We ran RPBE on rescaled r²SCAN geometries on one He atom captured by the Si monovacancy in pentatitanium trisilicide (Ti$_5$Si$_3$) [P6$_3$/mcm, no. 193] (remark: not checked against measurements) and found that its base-10 logarithm of the number of vacancies per host atom needed to bind half of the helium atoms at 100 °C is -13.2, its base-10 logarithm of the number of vacancies per host atom needed to bind half of the helium atoms at 400 °C is -7.8 and its base-10 logarithm of the number of vacancies per host atom needed to bind half of the helium atoms at 800 °C is -5.3.